Calculated properties

PET-MAD-S 1.6 (machine-learned potential) gives GeSn6C (P3m1, trigonal) (-1.2% biaxial strain in the (0001) plane) (remark: without LO-TO splitting) a highest zone-center phonon of 541 cm-1.
r²SCAN gives CsN3 (P4/mmm, tetragonal) (remark: without LO-TO splitting) a highest zone-center phonon of 2191 cm-1. When CsN3 (I4/mcm) is measured, the highest zone-centre phonon is 2022 cm⁻¹ (azide antisymmetric stretch (nu3), infrared active).